{"compound": "AlAs", "space_group": "F-43m", "system": "Si on Al's site at the As core of the 30° Shockley partial, Burgers vector 1/6⟨112⟩, line along ⟨110⟩, glide plane (111), core structure: glide set, with its core atoms paired along the line, one defect per 16.1 Å of line", "method": "DFT-r2SCAN", "shortest bond length of Si at the dislocation core in the +1 charge state [angstrom]": 2.35, "Löwdin atomic charge of Si at the dislocation core (defect charge state +1) [e]": 0.41, "distance of the lowest-energy site from the dislocation core centre, charge state +1 [angstrom]": 6.7, "ΔV/V (Voronoi) of its most favorable site in the clean core (q = +1) [%]": -2.7}
{"compound": "Au", "space_group": "Fm-3m", "system": "Si on Au's site at the 1/2⟨110⟩ 60° dislocation, Burgers vector 1/2⟨110⟩, line along ⟨110⟩, glide plane (111), one defect per 8.7 Å of line", "method": "DFT-PBEsol", "bulk value of the shortest Si bond length [angstrom]": 2.84, "q_Löwdin(Si), bulk [e]": -0.70}